Computed values

When Zn migration by the interstitial mechanism in MgO in Fm-3m (path: the lowest for long-range travel, charge +2) is calculated with r²SCAN (remark: not checked against measurements), the ΔP_min, lowest principal value of the transition-state elastic dipole tensor less the orientational average of the ground-state one (P > 0 for expansion) is -15.6 eV, the intermediate principal value of the saddle-point elastic dipole tensor relative to the orientation-averaged ground state (positive = expansive) is 6.1 eV and the maximum eigenvalue of the elastic dipole difference P_saddle − ⟨P_gs⟩, with ⟨ ⟩ the average over orientations (positive = expansive) is 11.3 eV.
We ran r2SCAN + spin-orbit coupling on AuNa₂ in No. 140 (structure optimized with r2SCAN) and found that its average Fermi velocity is 10.7 ×10⁵ m/s.
When the reaction NH3* + O* → NH2* + OH* on N-terminated ε-TaN(10-11) is calculated with RPBE//rev-vdW-DF2 (remark: not checked against measurements), the ΔE_rxn (species adsorbed separately) is 0.04 eV.
We ran HSE06 on Ag adatom on free-standing monolayer 2H-MoS₂ (remark: not checked against measurements) and found that its binding energy of the free neutral atom to the sheet (positive if bound) is 0.36 eV.
When the etch step *In + *PH + HF(g) + H2O(g) → *In-F + *PH-H + H2O(g) (HF splitting its H-F bond over In and PH, with H2O as the proton's relay) on InP(100)-(2×2), ending in P dimers with one H each (1.39 nm^2 surface supercell) is calculated with transition-state theory on ωB97M-V//r2SCAN+rVV10 (remark: not checked against measurements), the log10 of the surface reaction rate constant in s⁻¹ at 25 °C, from the adsorbed state is -4.2, the log10 of the surface reaction rate constant in s⁻¹ at 250 °C, from the adsorbed state is 2.5 and the log10 of the surface reaction rate constant in s⁻¹ at 600 °C, from the adsorbed state is 6.1.
When Ir₂Si in No. 62 is calculated with RPBE//rev-vdW-DF2 (remark: not checked against measurements), the Gibbs energy of formation, harmonic approximation, 200 °C is -0.459 eV/atom, the Gibbs energy of formation, harmonic approximation, 300 °C is -0.460 eV/atom and the Gibbs energy of formation, harmonic approximation, 400 °C is -0.461 eV/atom.
When the jump of one solute Si atom into a neighboring W vacancy in tungsten in No. 229 (jump distance 2.74 Å, fractional displacement (0.5, 0.5, 0.5)) is calculated with LAK + a wind-force scattering model (remark: the same calculation in r2SCAN missed its lab check; its sign is often wrong in transition metals), the electromigration wind-force coefficient K, Z*_wind × ρ, with j parallel to the jump vector (negative = force in the direction of electron flow) is 46 μΩ cm.
We ran PBE0-D3(BJ)//ωB97X-D3(BJ) on the gas-phase dissociative electron attachment e⁻ + Ti(NH2)2(NMe2) → Ti(NH2)(NMe2) + NH2⁻ (remark: not checked against measurements; a structure keeps a stray imaginary mode) and found that its thermodynamic threshold energy at 0 K is 3.44 eV.
We ran harmonic transition-state theory on RPBE//rev-vdW-DF2 on the reaction Ni(iPr-amd)* → Ni(CH3CH(CH3)NC(CH3)NC(CH3)CH3)* + H* on Ni-terminated δ-Ni2Si(100) (axes b < a < c) (iPr-amd: N,N'-diisopropylacetamidinate) and found that its log10 k_fwd (s⁻¹) at 200 °C is 12.5, its log10 k_fwd (s⁻¹) at 300 °C is 12.8, its log10 k_fwd (s⁻¹) at 400 °C is 13.0 and its log10 of the reverse rate coefficient in s⁻¹ per surface site at 300 °C, for unit coverages of the reacting species is 8.8.
When CH₃CH(CH₃)NC* dissociation to CH₃CH(CH₂)NC* + H* at the (111) surface of nickel is calculated with r2SCAN+rVV10//rev-vdW-DF2 (remark: the same calculation in rev-vdW-DF2 missed its lab check), the activation barrier relative to the adsorbed reactant is 0.96 eV.
We ran r2SCAN+rVV10//rev-vdW-DF2 on W((CH3)3CN)2(N(CH3)2)2 adsorbed on Si-terminated tetragonal WSi2(112) (remark: the same calculation in rev-vdW-DF2 missed its lab check) and found that its adsorption energy E_ads (negative = bound) is -3.22 eV and its ΔE_f [W(s), CH₄(g), NH₃(g), H₂(g) reference] is 8.39 eV.
We ran RPBE-D3//r2SCAN+rVV10 on acetylacetone (enol) adsorbed on α-cristobalite SiO2(101) with 4.9 F per nm² (adsorbed as the whole molecule, 0.61 per square nanometre) (remark: not checked against measurements) and found that its adsorption energy (negative if bound) is -0.47 eV.
We ran PW6B95-D3(BJ)//ωB97X-D3(BJ) on the reactant complex of the gas-phase ligand exchange CoCp2 + AlCl3 → CoCpCl + AlCpCl2 (total electron spin 1/2) (remark: not checked against measurements) and found that its enthalpy at 298 K with respect to the infinitely separated reactants is -85.1 kJ mol⁻¹.
We ran transition-state theory on CCSD(T)//PBE0-D3(BJ) on the gas-phase reaction Ti(NHtBu)(NMe2)3 → Ti(NH2)(NMe2)3 + Me2C=CH2 (remark: not checked against measurements) and found that its log10(k∞/s⁻¹) at 200 °C is -18.7, its log10(k∞/s⁻¹) at 300 °C is -13.1 and its log10(k∞/s⁻¹) at 400 °C is -9.2.
When the gas-phase reaction AlCl2(O2CH) → AlCl2 + O2CH is calculated with a collision-limit estimate on ωB97M(2)//PBE0-D3(BJ) (remark: not checked against measurements), the log10 of an upper bound on the high-pressure rate constant in s⁻¹ at 200 °C is -43.1, the log10 of an upper bound on the high-pressure rate constant in s⁻¹ at 300 °C is -32.2 and the log10 of an upper bound on the high-pressure rate constant in s⁻¹ at 400 °C is -24.5.
We ran r²SCAN on an O atom (bonded to 3 In and 1 Zn; 3.58 Å from the defect) at an O vacancy (charge +2; the missing O was bonded to 2 In and 1 Zn; nearest metals Zn at 2.8 Å, In at 2.9 Å, Zn at 3.2 Å, In at 3.3 Å and Ga at 3.6 Å) in InGaZnO₄ in a low-density amorphous state at 5.53 g/cm³ (remark: such values missed their lab check; a learned potential made the glass; the sign means little, as η is near 1) and found that its ¹⁷O quadrupolar coupling constant C_Q is -1.75 MHz and its asymmetry η_Q of the quadrupole coupling tensor is 0.92.
When the gas-phase reaction GaMe2Et → GaMe2 + Et is calculated with ωB97M(2)//PBE0-D3(BJ) (remark: not checked against measurements), the bond dissociation enthalpy (BDE) at 298 K is 301.0 kJ mol⁻¹.
We ran transition-state theory on ωB97M-V//r2SCAN+rVV10 on the reaction butanal → butanal* (bound by its C and its O) on amorphous TiO2 with 4.1 OH per nm² (1.46 nm² cell, gas at 10 Pa) (remark: r2SCAN+rVV10 missed its lab check on sticking probabilities; one patch of a glass that a learned potential made; the product can fall back, so it assumes a further step that takes 1 s; with estimated vibrations) and found that its log10 of the site-normalised net rate (s⁻¹) at 150 °C, parallel reactions not considered is -7.5, its log10 of the site-normalised net rate (s⁻¹) at 250 °C, parallel reactions not considered is -8.5, its log10 of the site-normalised net rate (s⁻¹) at 350 °C, parallel reactions not considered is -9.4 and its log10 of the site-normalised net rate (s⁻¹) at 450 °C, parallel reactions not considered is -10.1.
We ran scalar-relativistic MP2 on a two-atom system of uncharged He and Kr in free space (lowest-energy electronic solution found, vs. two non-interacting atoms) (remark: the same calculation in r2SCAN missed its lab check on noble gases' repulsion below 80 eV) and found that its two-body interaction energy at 0.07 Å separation is 8677.5 eV, its two-body interaction energy at 0.1 Å separation is 5087.3 eV, its two-body interaction energy at 0.125 Å separation is 3542.4 eV, its two-body interaction energy at 0.15 Å separation is 2573.1 eV, its two-body interaction energy at 0.2 Å separation is 1476.7 eV and its two-body interaction energy at 0.25 Å separation is 927.6 eV.
When the gas-phase reaction [ZnMeF]2 → 2 ZnMeF is calculated with a collision-limit estimate on r2SCAN-D4//PBE0-D3(BJ) (remark: not checked against measurements), the log10 of an upper bound on the high-pressure rate constant in s⁻¹ at 200 °C is 3.5, the log10 of an upper bound on the high-pressure rate constant in s⁻¹ at 300 °C is 5.7 and the log10 of an upper bound on the high-pressure rate constant in s⁻¹ at 400 °C is 7.3.
When the reaction O-H* + HfCp2Me2 → O-Hf(C5H5)Me2* + CpH (HfCp2Me2 = bis(cyclopentadienyl)dimethylhafnium) at a full inhibitor layer of butanethiol (bound by BuSH + OH* → C4H9S* + H2O; 3.3 per nm²) on OH-terminated amorphous HfO₂ (6.7 OH nm⁻²) (1.19 nm² surface unit cell, gas-phase pressure of 10 Pa) is calculated with transition-state theory on HSE06-D3(BJ)//r2SCAN+rVV10 (remark: not checked against measurements; a surface atom is drawn up, over an unknown barrier; an unconfirmed saddle; one patch of a glass that a learned potential made; with estimated vibrations), the log10 of the forward rate constant from the adsorbed state (s⁻¹) at 250 °C is -15.9.
We ran rev-vdW-DF2 on the reaction SiCl2N(C(CH3)(NCH(CH3)2))(CH(CH3)2)* → iPr-amd* + SiCl2* on Ni/Si-terminated NiSi(111) (iPr-amd: N,N'-diisopropylacetamidinate) (remark: not checked against measurements) and found that its ΔE_rxn (species adsorbed separately) is -0.57 eV.
When BH₂Br* dissociation to BH₂* + Br* at the (111) surface of molybdenum is calculated with rev-vdW-DF2 (remark: this method missed its lab check; no saddle, as the path falls straight to the products; a reactant or product has no intact minimum), the highest energy on the proposed pathway, relative to the vapor-phase reactant is -2.40 eV.
When an O atom (bonded to 2 Si at 1.60 to 1.61 Å with an angle of 141°; 2.6 Å into the amorphous SiO2 from the SiO2/HfO2 interface nearest the channel's lower face) in a stack of HfO2/SiO2 on Si(110) is calculated with HSE06 (remark: one small model of the interface), the net charge on O from ground-state IAO population analysis is -0.94 e.